In the lab, InN (wurtzite, P63mc) shows a band gap of 0.7 eV (298 K, approximate). Calculations on rock-salt InN (Fm-3m) (started as rocksalt) with PBE+D3 yield a theoretical band gap of 0.00 eV.

Calculations on In2 O6 Sn1 Zn1 (P-6m2) with PBE yield a lattice parameter a of 3.552 Å, a c of 12.09 Å, a volumetric mass density of 6.404 g/cm^3 and an average distance from each atom to its closest neighbor of 2.067 Å.